Calculated properties

am-InGaZnO4 with a surface OH concentration of 6.9 per nm², surface O atom (bonded to 3 Ga; 2.6 Å below the adsorbate-free surface's top heavy atom) beside intact adsorbed AlMe2Cl, at a coverage of 0.86/nm² | r2SCAN+rVV10 (remark: one small patch, and a learned potential made the glass; the surface is metastable, as it has a lower form; a bond of the surface opens) | shortest O-Ga bond distance 1.85 Å | longest O-Ga bond distance 2.05 Å